Formula; Space group; Method; Result
MoK2Br4Cl2; C2/m, no. 12; r²SCAN+U+rVV10; "Mo–Cl nearest-neighbor distance 2.37 Å; Mo–Br nearest-neighbor distance 2.57 Å; K–Cl nearest-neighbor distance 3.19 Å"
KCsI2; R-3m, no. 166; r²SCAN+rVV10; "K–I nearest-neighbor distance 3.54 Å; Cs–I nearest-neighbor distance 3.80 Å"
HfCu2Cs2Te4; C222, no. 21; r²SCAN+rVV10; "Cu–Te nearest-neighbor distance 2.66 Å; Hf–Te nearest-neighbor distance 2.71 Å; Cs–Te nearest-neighbor distance 3.85 Å"
TlAgPu2Cl8; P2/m; r²SCAN+rVV10; "Ag–Cl nearest-neighbor distance 2.67 Å; Pu–Cl nearest-neighbor distance 2.67 Å; Tl–Cl nearest-neighbor distance 3.06 Å"